DFT results

Ni-Pd-In compound NiPd$_2$In (space group F$\bar{4}$3m, No. 216), at 2 GPa; LDA; average DOS within approximately ±0.2 eV of the Fermi level 0.517 states/eV per atom; ⟨v$_F$⟩ 5.171 10⁵ m/s
RbBiRu2O6 (space group P4/mmm), on the lattice of KBiRu2O6; vdW-DF2; average DOS within approximately ±0.2 eV of the Fermi level 0.566 states/eV per atom